copper platinum gold oxide (CuPt$_2$AuO$_6$) [Cmmm] by r2SCAN+U => enthalpy of formation -0.54 eV/atom
MgPt5Si [P4/mmm] by DFT-r2SCAN => enthalpy of formation -0.69 eV/atom
Y3Au3BiSb3 [R3c], temperature: 300, bands: hse06, carriers: holes, doping: 19 by AMSET without the carriers' screening of phonons (r2SCAN's bands fitted to HSE06's, with spin-orbit coupling) => Seebeck coefficient calculated with AMSET at 300 K and a hole concentration of 10¹⁹ cm⁻³ 450 uV/K, maximum p-type power factor at 300 K from AMSET 52.3 μW/(cm K²), maximum p-type power factor along the best axis at 300 K from AMSET 59.8 μW/(cm K²), thermoelectric power factor (PF) anisotropy ratio, best/worst axis, with hole doping optimized for the best axis (AMSET, T = 300 K) 1.2, ZT_max (p-type, T = 300 K, κ$_{ph}$ assumed) 0.88
lithium gold aluminum telluride (Li$_3$AuAl$_4$Te$_8$) [P$\bar{4}$] by DFT-r2SCAN => net spin moment 0.00 μB per atom
strontium mercury arsenide (Sr$_2$HgAs$_2$) [Cmc2$_1$], temperature: 300, mass of: Hg, mass: 112.4 by Boltzmann equation in r2SCAN+rVV10, with Hg's mass set to 112.4 => average lattice thermal conductivity at 300 K (BTE, r2SCAN) with the atomic mass of one element changed 1.38 W/mK, lattice thermal conductivity along the most conductive direction at 300 K (BTE, r2SCAN, atomic mass of one element changed) 1.84 W/mK, r2SCAN BTE phonon thermal conductivity κ$_{ph}$ in the direction of poorest heat conduction at 300 K, with one element assigned a different mass 1.00 W/mK, lattice thermal conductivity anisotropy κ$_{max}$/κ$_{min}$ at 300 K with one element's mass changed (BTE, r2SCAN) 1.84, isotopically pure average lattice thermal conductivity at 300 K (r2SCAN, BTE, one element's mass changed) 1.38 W/mK, r²SCAN BTE mode-averaged phonon linewidth normalized by frequency at 300 K with mass substitution on one element 2.76 %
Pb4Ta6O19 [I23], (110) surface by DFT-r2SCAN => surface energy per unit area 0.85 J m⁻²
PtPo$_7$O$_{16}$ [C2] by DFT-PBEsol => enthalpy of formation -1.02 eV/atom
Mg3Hg [Pm-3m] by G0W0 from r2SCAN => excited-electron lifetime at 2 eV from one-shot GW 8.3 fs, electron IMFP at 2 eV (G0W0) 10.3 nm, electron IMFP at 5 eV (G0W0) 2.4 nm, τ$_h$ at 2 eV (G₀W₀) 6.8 fs, G0W0 hole inelastic mean free path at 2 eV 7.2 nm
BaAg$_9$ intermetallic [C2/m] by DFT-PBEsol => B$_0$ 64 GPa
Cs$_2$Er$_2$W$_2$SiO$_{12}$ [P2$_1$2$_1$2$_1$] by PBE0 => enthalpy of formation -2.77 eV/atom
cadmium bismuth oxide (CdBi$_2$O) [P2/m] by DFT-r2SCAN => enthalpy of formation -0.55 eV/atom
LiZnTiVN$_4$ [Pc], gap: HSE06, wavelength: 248, period: 100, width: 30, height: 135 by r2SCAN with the gap of HSE06, with independent particles => film n at 248 nm 2.76, optical constant k of the film at 248 nm 1.60
Ni$_2$SiO$_6$ [P$\bar{3}$1m] by r2SCAN+U+rVV10 => volume 8.1 Å3/atom
NdNiSb2 [P4/nmm] by DFT-r2SCAN (remark: 4f moments left out) => net spin moment 0.00 μB per atom
barium iron nitride (BaFe$_2$N$_2$) [Pmmn] by DFT-r2SCAN => max. atomic moment 2.82 μB, spontaneous magnetization 0.00 T, abs(P(E$_F$)) 0.00 %, lowest energy among non-FM spin configurations, referenced to FM -213.8 meV per magnetic atom
gallium chromium fluoride (GaCrF$_6$) [R32] by Boltzmann equation in the hybrid HSE06 (remark: without scattering by spins) => lattice thermal conductivity anisotropy ratio κ$_{max}$/κ$_{min}$ at 300 K (BTE, HSE06) 1.41, κ$_L$ along the lowest-κ direction at 300 K (HSE06, BTE) 6.92 W/mK, Tr(κ$_{ph}$)/3 at 300 K at the HSE06 level 7.9 W/mK
ZrGe3As4 [R-3m] by DFT-r2SCAN => net spin moment 0.00 μB per atom
Rh2PdSi [Pnma], (001) surface by DFT-r2SCAN => vacuum work function 4.23 eV
calcium indium selenide (CaIn$_2$Se$_3$) [P$\bar{3}$m1] by r2SCAN+rVV10 => volume 25.4 Å3/atom
CuZnAlWN$_4$ [I$\bar{4}$], temperature: 300, mass of: Cu, mass: 20.0 by Boltzmann equation in r2SCAN, with Cu's mass set to 20 => wave-like tunneling fraction of the lattice thermal conductivity at 300 K from the Boltzmann transport equation in r2SCAN with the mass of one element altered 0.72 %, four-phonon scattering fraction for heat-carrying modes at 300 K from the Boltzmann transport equation with r2SCAN and an altered atomic mass for one element 9.6 %, Λ$_{50}$ at 300 K (phonon BTE, r2SCAN, mass of one element changed) 175.6 nm, r2SCAN phonon thermal conductivity in the a direction at 300 K from Boltzmann transport theory with one element's mass artificially altered 18.32 W/mK, r2SCAN lattice thermal conductivity κ$_{lat}$ in the b direction at 300 K from the Boltzmann transport equation with one element's mass altered 18.32 W/mK, c-axis lattice thermal conductivity at 300 K from the Boltzmann transport equation in r2SCAN with the atomic mass of one element altered 27.26 W/mK
SrBiO$_2$I [Cmcm] by DFT-r2SCAN => crystal density 6.48 g/cm^3, decomposition energy (negative if stable) -95 meV per atom, crystal binding energy relative to isolated atoms 4.20 eV/atom
Be$_3$Si$_4$CN$_6$ [R3] by DFT-r2SCAN => enthalpy of formation -1.22 eV/atom
palladium gold antimonide (Pd$_4$Au$_4$Sb) [I4/mmm] by DFT-PBEsol => crystal density 15.16 g/cm^3, decomposition energy (negative if stable) 55 meV per atom, electronic DOS g(E$_F$) 0.35 per eV per atom
gallium hafnium molybdenum oxide (GaHfMo$_3$O$_8$) [P6$_3$mc] by r2SCAN+U => crystal density 6.92 g/cm^3, decomposition energy (negative if stable) 60 meV per atom